Simulation summary

With HSE06 at r2SCAN's lattice, we obtain for Sr on La's site next to interstitial H in rhombohedral LaAlO3 (R-3c) (charge 0, C1 symmetry) a H-O bond distance at the defect site of 0.977 angstrom and a d(H···O) from the defect H to the closest acceptor it faces of 1.735 angstrom.